Calculated properties

compound, space group, system, method, remark, result
LaPd₄In₂, -, "slab cut parallel to the (101) plane, about 9 Å thick (on the ordered crystal's own axes), with Ga for the outermost In", PBEsol, -, mean nearest-neighbour (NN) spacing 2.659 Å; geometric thickness (center to center of the outermost atoms) 6.606 Å; shortest interatomic distance between a substituted site and the remainder of the film 2.563 Å
RhNiCuZn, F-43m, "cobalt at the copper position, 1 in 8", optPBE-vdW, -, "near-Fermi-level density of states (DOS, window half-width ≈ 0.4 eV) 1.135 states/eV per atom; spin polarization near EF -27.79 %; total spin magnetic moment of the cell 6.446 μ_B; maximum atom-resolved spin moment 2.039 μ_B"
LaCrCl₂F₄, I4/mmm, -, r²SCAN+rVV10, -, formation enthalpy -3.16 eV/atom
scandium niobate (010) surface, C2/c, 10.5 Å film, r²SCAN+D3(BJ)-ATM, "doubtful: the cells may differ in a second way, such as a distortion that only some of them made, so their differences needn't come from the stated change", IP 6.98 eV
CsRbMgSn, Amm2, "neutral magnesium antisite on the tin site (site 1 of 2), 32-atom cell, from the pure elements", HSE06, -, E_f 1.93 eV
CdHg₂Te₃ (110) surface, F222, 4.5 Å film, PBEsol, doubtful, "near-Fermi-level density of states (DOS, window half-width ≈ 0.2 eV) 0.351 states/eV per atom"
BaAg2Ge2, I4/mmm, -, LDA, -, "near-Fermi-level density of states (DOS, window half-width ≈ 0.2 eV) 0.362 states/eV per atom"
In₂Ga₃AsSb₄ (100) surface, Imm2, 8.7 Å film, vdW-DF3-opt1, doubtful: it includes the strain energy of another functional's geometry, surface formation energy 0.55 J/m2
ordered Ba₂Si₀.₅Ge₀.₅ (11-20) surface, R-3m, 8.3 Å film, HSE06, -, calculated electronic band gap 0.00 eV
Pt₆Cu₅Al, C2/m, -, r2SCAN, -, lattice parameter along the a axis 3.948 Å; b lattice parameter 11.81 Å; lattice constant c 6.969 Å
RbC (010) surface, Pnma, 4.7 Å film, r2SCAN, -, IP 2.90 eV
CoCu3Al, I4mm, "(110) surface, 7.5 Å film", PBEsol, -, magnetic moment 0.35 Bohr magnetons per atom